First-principles data

Compound  Symmetry  System  Theory  Remark  Result
Ca-Mo co-doped Pbcn HfO2 (6.25 cat.% Ca, 6.25 cat.% Mo)  -  fully relaxed, single Hf28Ca2Mo2O64 SQS  PBEsol  not checked against measurements  relative energy (polar Pca2_1 phase = 0) 45.7 meV per formula unit
perovskite-phase SrTiO3 with La occupying 1 of the Sr sites and Al occupying 1 of the Ti sites in 4 formula units  -  lowest-energy arrangement considered, +2% biaxial epitaxial strain, (001) film, SG P1  PBEsol  not checked against measurements; for one orientation of the dopants  computed bandgap energy 2.15 eV
cubic IrAl  Pm-3m  Zr on Al's site at the antiphase boundary on (110), shift vector 1/2[1-11], laterally offset from the ideal fault structure  r2SCAN  -  Bader charge on Zr at the site closest to the fault plane 1.75 e; dNN(Zr), site closest to fault plane 2.621 Å; zirconium Bader net charge away from the fault (bulk-like site) 1.78 e; nearest-neighbor distance of Zr far from the fault 2.659 Å; defect relaxation volume away from the fault, in the bulk-like region 10.0 Å³
Rh-for-Ta substitution in amorphous Ta75Si25  -  averaged over the different sites  PBEsol on r²SCAN geometries  not checked against measurements; a learned potential made the glass; sites were chosen for an easy hop of the host's atom  binding energy to a neighboring Ta vacancy (positive = attractive) 0.02 eV; vacancy exchange barrier with a neighboring Ta vacancy 0.96 eV; activation energy offset from tantalum self-diffusion by vacancy hopping (migration energy difference minus vacancy binding energy) 0.54 eV
cubic Cu  Fm-3m  cleavage through a sheet of Zn on Cu sites in the (111) plane, 1 Zn per 4 primitive in-plane unit cells (planar density 4.52 × 10¹⁴ cm⁻²), electrically neutral cell, fracture plane between layers initially 2.06 Å apart  RPBE on rescaled r²SCAN geometries  the same calculation in r2SCAN missed its lab check  change in relaxed ideal work of fracture per Zn atom (energy at the new surface minus that in the bulk, negative if embrittling) -0.22 eV; relative change in relaxed cleavage energy compared with the pristine crystal -6.8 %
the reaction Ti(NH2)(Cp)* + H* → Ti(NH2)* + CpH* on N/Ti-terminated TiN(100)  -  -  RPBE//rev-vdW-DF2  a lower minimum lies just before the saddle; only an estimate, as no saddle converged  activation energy Ea (reference: reactants adsorbed separately) 2.46 eV
H-terminated Si(100)-(2×1) (one H per dimer atom)  -  C atom (in C7H10Ru; bonded to H, 2 C and Ru; one of 4 alike) of the adsorbed product of the step Si-H* + Ru(EtCp)(dmpd) → Si-Ru(EtCp)* + Hdmpd (dmpd = 2,4-dimethylpentadienyl), 0.85 nm⁻² coverage  HSE06 ΔSCF on r²SCAN+rVV10 geometries  its lab check passed, but had no case like this; the product may have lower forms  carbon 1s ionisation energy referred to the adsorbate-free surface's vacuum level after calibration against a single measured line 289.83 eV
P at the Σ3 (112)[1-10] symmetric tilt grain boundary in bcc Mo  -  one solute atom per 0.73 nm²  r2SCAN  only its sign was checked against measurements  ΔW_sep per solute atom (Rice-Wang), solute at the most stable site of either fracture surface, negative for embrittlement -2.18 eV; W_sep(segregated) − W_sep(clean), solute at the lowest-energy site on either fracture surface -0.48 J m⁻²
amorphous oxide with a metal composition of In:Ga:Zn = 1:1:2  -  O atom (bonded to 1 In and 2 Ga; 2.40 Å from the defect) at an O vacancy (charge +2; the missing O was bonded to 1 Ga and 2 Zn; nearest metals Zn at 1.9 Å, Zn at 2.1 Å, Ga at 2.6 Å, Ga at 3.1 Å and Zn at 3.2 Å)  r2SCAN  not checked against measurements; a learned potential made the glass; without the cell's charged background, about 0.2 eV higher per unit of positive charge; with the core hole its sign may differ  O 1s binding energy shift in the initial-state approximation, relative to the O mean in the pristine film 0.13 eV; initial-state O 1s core-level shift (CLS) from the same atom's binding energy in the pristine structure 0.38 eV
gas-phase reaction Pb(OEt)2 → Pb(OH)(OEt) + C2H4  -  -  transition-state theory on PBE0-D3(BJ)  not checked against measurements  log10 k∞ (s⁻¹) at 200 °C -13.5; log10 k∞ (s⁻¹) at 300 °C -8.8; log10 k∞ (s⁻¹) at 400 °C -5.4
cyclo[CH(SiI)CHCHCHCH] adsorbed on Si-terminated IrSi(011) (axes b < a < c)  -  -  rev-vdW-DF2  -  max. C-C bond length (adsorbate) 1.56 Å
methylated amorphous SiO2 as a model for SiOCH, with 2.8 Si–CH3 nm⁻² and 1.4 OH nm⁻²  -  reaction [C4H12NSi]* + Ru(chd)(CO)3 → [C4H12NSi]Ru(chd)(CO)2* + CO (Ru(chd)(CO)3 = tricarbonyl(1,3-cyclohexadiene)ruthenium) at a full inhibitor layer of bis(dimethylamino)dimethylsilane (bound by SiMe2(NMe2)2 + H* → SiC4H12N* + C2H7N; 0.7 per nm²), slab cell with a surface area of 1.45 nm²  r²SCAN+rVV10  not checked against measurements; one patch of a glass that a learned potential made; the slab may have a lower form  E(adsorbed products) − E(separated reactants) 0.63 eV; overall energy change of reaction from isolated reactants to isolated products 0.78 eV
gaseous SrI2  -  name: strontium diiodide  binary-encounter-Bethe (BEB) theory on Hartree-Fock orbitals with an ωB97M-V threshold  not checked against measurements  Maxwellian-averaged ionization rate coefficient at an electron temperature of 2 eV 1.4e-15 m³/s; Maxwellian-averaged ionization rate coefficient at an electron temperature of 3 eV 8.9e-15 m³/s; Maxwellian-averaged ionization rate coefficient at an electron temperature of 5 eV 4.3e-14 m³/s; Maxwellian-averaged ionization rate coefficient at an electron temperature of 10 eV 1.6e-13 m³/s
Mg-doped polar orthorhombic ZrO2 (Pca2₁) with Mg on 3.12% of cation sites and charge-compensating vacancies on 1.56% of O sites  -  (001) layer under equibiaxial strain of -3%, one Zr31MgO63 special quasi-random cell, domain-wall-free switching with interchange of spacer and polar sublayers  r2SCAN  the same calculation in r2SCAN+rVV10 missed its lab check; real films switch at far lower fields  intrinsic Ec from the steepest slope of the path (forward) 9.6 MV/cm; backward intrinsic coercive field (maximum-slope estimate from the switching path) 7.4 MV/cm
isolated neutral Sc–Xe diatomic system  -  pair energy minus the sum of the isolated-atom energies, lowest state found  scalar-relativistic ωB97M-V  not checked against measurements  interaction energy ΔE_int at 3.25 Å 0.208 eV; interaction energy ΔE_int at 3.5 Å 0.106 eV; interaction energy ΔE_int at 3.75 Å 0.042 eV
orthorhombic Pca2_1 HfO2 with Gd and Sc on 3.12% and 3.12% of the cation sites and compensating V_O on 1.56% of the O sites  -  zero stress, single Hf30GdScO63 SQS cell, homogeneous polarization switching with polar and spacer layers interchanged  r²SCAN+rVV10  this method missed its lab check; another path to the same state is lower; real films switch at far lower fields  intrinsic Ec from the steepest slope of the path (forward) 17.9 MV/cm; backward intrinsic coercive field (maximum-slope estimate from the switching path) 14.5 MV/cm
O dangling bond (backed by one Si) with added H near the interface of SiO2 on Si(001) (model 4)  -  at a depth of 7.4 Å in amorphous SiO2 from interface 1  r2SCAN  one site in one model; this method missed its lab check  O-H bond length, charge state 0 0.964 Å; harmonic O-H stretch frequency at charge 0 3748 cm^-1; anharmonic O–H stretch-mode frequency at charge state 0 3547 cm^-1; harmonic ν(O-D) at q = 0 2728 cm^-1; O-D stretch frequency including anharmonicity, defect charge 0 2622 cm^-1
gas-phase dissociative ionization e⁻ + Zn(OtBu) → Zn⁺ + OtBu + 2 e⁻  -  -  CCSD(T)//ωB97X-D3(BJ)  not checked against measurements  0 K thermochemical limit for the reaction 10.87 eV
monoclinic HfO2 (-111), hydroxylated to 2.3 terminal and 2.3 bridging OH per nm², with 6.1 HF adsorbed per nm²  -  A = 1.31 nm² per surface cell  HSE06//r²SCAN+rVV10  a rebuilt layer, which a real surface needn't reach  E_VBM − E_vac of the slab -7.97 eV; LUMO energy of the slab with respect to the vacuum level -1.97 eV
dissociation of adsorbed HCHO into adsorbed HCO and H on Rh(111)  -  -  RPBE//rev-vdW-DF2  not checked against measurements  surface reaction energy ΔE, each adsorbate in its own cell -0.49 eV
bilayer-stepped 4H-SiC(0001):H surface  -  reaction CH3(g) + H* → CH4(g) (abstraction by a radical) at a surface C atom at a step's edge, lateral cell area of 2.62 nm²  transition-state theory on HSE06-D3(BJ)//r²SCAN+rVV10  r2SCAN+rVV10 missed its lab check on barriers  base-10 logarithm of the per-site rate (s⁻¹, per free site) of barrier crossing from the gas at 1 Torr and 1100 °C 2.7; base-10 logarithm of the per-site rate (s⁻¹, per free site) of barrier crossing from the gas at 1 Torr and 1350 °C 3.0; base-10 logarithm of the per-site rate (s⁻¹, per free site) of barrier crossing from the gas at 1 Torr and 1600 °C 3.2
step in which adsorbed CH3N(C)CH2CNCH and adsorbed O react to give adsorbed CH3N(C)CH2CNC and adsorbed OH on Ni(111)  -  -  rev-vdW-DF2  -  breaking C-H bond distance at the TS 1.36 Å; H···O distance in the TS geometry (bond making) 1.27 Å; modulus of the imaginary harmonic frequency of the transition structure on a rigid slab 1541 cm^-1; net Bader charge of the adsorbate at the transition state -1.53 e; ΔE_ZPE‡ for the forward reaction -0.15 eV
fluorinated wurtzite ZnO(0001), with 5.6 bridging F per nm², after adsorbing 7.4 HF per nm²  -  removal of one surface atom as H2O(g), 1.08 nm² cell  HSE06//r²SCAN+rVV10  not checked against measurements; a rebuilt layer, which a real surface needn't reach; an upper bound; the polar slab has an unscreened field  minimum removal energy over the sites sampled, any ligands coming from the surface 0.76 eV
the aqueous cleavage of the Ga-O bond of Ga(OH)F(H2O)-OGa(OH)2(H2O) (a cluster model of Ga2O3) by H3PO4  -  3 further explicit waters, etchant at 1 mol/L, a path on which the metal first binds the new group  r²SCAN-D4/SMD//B3LYP-D4  this method missed its lab check; includes the metal's uptake of water; the metal may hold too few waters; forms with a further bridge, which can be much lower, were left out  G(reactant complex) − G(separated reactants) at 25 °C -21.8 kJ/mol; ΔG at 25 °C from the separated reactants to the first transition state (Ga–O bond formation with hydrogen transfer) -5.8 kJ/mol; ΔG(INT) relative to isolated reactants (bond unbroken, new metal-bound group other than H₂O, T = 25 °C) -62.7 kJ/mol; Gibbs free energy of TS2 (Ga–O bond cleavage) relative to the separated reactants at 25 °C -16.3 kJ/mol; G(product complex) − G(separated reactants) at 25 °C -29.9 kJ/mol
gas-phase reaction BHCl2 → BCl + HCl  -  -  transition-state theory on r²SCAN-D4//PBE0-D3(BJ) with Lindemann falloff  the same calculation in ωB97M-V missed its lab check on main-group rates; the saddle lies below the separated products  common logarithm of the gas-phase rate coefficient in s⁻¹ at 300 °C, N2 pressure 100 Pa -21.1
reaction RuH2(PF3)4(g) + 1/8 chd(g) → Ru(s) + 4 PF3(g) + 3/4 CH4(g)  -  chd: 1,3-cyclohexadiene  rev-vdW-DF2  this method missed its lab check, putting depositions too far uphill  ZPE-uncorrected reaction energy (electronic energies only) 1.31 eV; Gibbs free energy change at 200 °C for gaseous reactants and products each at 1 bar -1.54 eV; Gibbs free energy change at 300 °C for gaseous reactants and products each at 1 bar -2.10 eV; Gibbs free energy change at 400 °C for gaseous reactants and products each at 1 bar -2.64 eV
amorphous InGaZnO4 of low density (5.53 g/cm³)  -  O atom (bonded to 3 Ga; 3.06 Å from the defect) at an O vacancy (charge 0; the missing O was bonded to 1 In, 1 Ga and 2 Zn; nearest metals In at 1.9 Å, Zn at 2.0 Å, Zn at 2.2 Å, Ga at 2.3 Å and Zn at 3.6 Å)  LAK on r²SCAN geometries  such values missed their lab check; a learned potential made the glass  ¹⁷O NMR quadrupolar coupling parameter C_Q 5.01 MHz
SiCH3(ads) on the mixed Mo–Si termination of tetragonal MoSi2(110)  -  -  rev-vdW-DF2  -  shortest Si-Si bond length at the adsorbate/surface interface 2.26 Å; shortest Si-Mo distance (adsorbate Si, surface Mo) 2.85 Å; intramolecular C–H bond length of the adsorbed species 1.10 Å; intramolecular C–Si bond length of the adsorbed species 1.89 Å
2H-WS2  -  bismuth substitutional on tungsten (BiW), chemical potentials referenced to the elemental phases  HSE06  a lower state may be missing; a hybrid suits this metal reservoir poorly; not checked against measurements  formation energy in the 0 charge state with the Fermi level at the valence band maximum 6.76 eV
hydrogenated amorphous silicon nitride (SiN:H) with 20% H (modelled as Si44N62H26)  -  reaction Si-N + H2S → Si-SH + H-N of one molecule with one Si-N bond, at one 1.79 Å bond picked for a low transition state, with the attacked Si bonded to 1 H and 3 N, and the leaving N to 1 H and 2 Si at angles of 119° and 126° to the bond  r²SCAN+rVV10  not checked against measurements; the glass is a bond-switching model; includes a lasting rearrangement of the glass  energy of the unreacted molecule adjacent to the bond vs. the isolated molecule and guest-free glass 0.02 eV
amorphous hydrogenated silicon carbide (a-SiC:H) containing 42 at.% hydrogen (Si40C44H60 model)  -  reaction Si-H + HF → Si-F + H2 of one molecule with one Si-H bond, single site chosen for low TS energy, bond length: 1.49 Å, attacked Si coordination: H 1.49 Å, C 1.86 Å, C 1.90 Å, C 1.92 Å, leaving H coordination: 1 Si  r²SCAN+rVV10  this method missed its lab check on reaction energies; the glass is a bond-switching model  ΔrG at 25 °C and gas partial pressures of 1 bar each, with the by-product released as a gas -1.49 eV; ΔrG at 400 °C and gas partial pressures of 1 bar each, with the by-product released as a gas -1.42 eV; ΔrG at 900 °C and gas partial pressures of 1 bar each, with the by-product released as a gas -1.35 eV
rupture of the Si–N linkage upon HF2⁻ attack on Si(NH2)2F–NHSiH3 (a molecular model of silicon nitride) in aqueous media  -  no further explicit waters, etchant at 1 mol/L, associative path  DLPNO-CCSD(T)/CBS//B3LYP-D4 plus ωB97M-V/SMD solvation  this method missed its lab check; with so few waters the separated reactants lie too high, so the etchant seems too reactive  G(reactant complex) − G(separated reactants) at 25 °C 13.8 kJ/mol; Gibbs free energy of the first transition state (Si-F bond formation) relative to the separated reactants at 25 °C 32.6 kJ/mol; Gibbs energy change from the separated reactants to the first intermediate (adduct) at 25 °C 5.3 kJ/mol; TS2 free energy referenced to the free reactants (H-transfer step, T = 25 °C) 32.3 kJ/mol; free energy of intermediate 2 (an adduct) with respect to the isolated reactants at 25 °C 15.4 kJ/mol; Gibbs energy ΔG of the Si–N bond-breaking transition state TS3 at 25 °C referenced to infinitely separated reactants 28.4 kJ/mol